Computed values

r2SCAN predicts that RuMgLaSrO6 (P2_1) has a ΔEf of -2.69 eV/atom.

r2SCAN predicts that ZnAuBa (P6_3/mmc) has a ΔEf of -0.59 eV/atom.

r2SCAN gives Mg4GeN4 (P-1) a ΔEf of -0.82 eV/atom.

r2SCAN predicts that Cu2MnS3 (Fdd2) has a ΔEf of -0.56 eV/atom.

r2SCAN gives pyrochlore cadmium pyrotantalate a ΔEf of -2.50 eV/atom.

HSE06 predicts that MoLa6O12 (R-3) has a ΔEf of -3.26 eV/atom.

rev-vdW-DF2 predicts that Ga2Mg2Te5 (P-3m1) has a ΔEf of -0.53 eV/atom.

r2SCAN gives GaBe2CuS4 (I-42m) a ΔEf of -0.94 eV/atom.

r2SCAN gives LaRbS2 (R-3m) a ΔEf of -2.18 eV/atom.

r2SCAN predicts that SnInO2 (R-3m) has a ΔEf of -1.40 eV/atom.

r²SCAN+rVV10 predicts that Si2S3 (Pnma) has a ΔEf of -0.42 eV/atom.

r2SCAN predicts that Mg4Ag3Sn (R-3m) has a ΔEf of -0.17 eV/atom.